CrAg8 (I4/mmm); DFT (r2SCAN); magnetic moment 0.52 μB/atom
MnPd8Te2 (C2/m, monoclinic); DFT (r2SCAN); magnetic moment 0.00 μB/atom
Cs3LiPu2Br9 (P-3m1, trigonal); r2SCAN+U; magnetic moment 0.73 μB/atom
PbCu4(AsO4)3 (P-1, triclinic); r2SCAN+U; magnetic moment 0.00 μB/atom